DFT results

We ran r2SCAN+rVV10 with HSE06 band edges on Fd-3m ZrW2(110) on F-43m TbNiSb(110) (remark: this method failed a lab check: a barrier's change between two metals on one substrate; 4f levels left out) and found that its electron barrier is 0.17 eV and its hole barrier is 0.28 eV.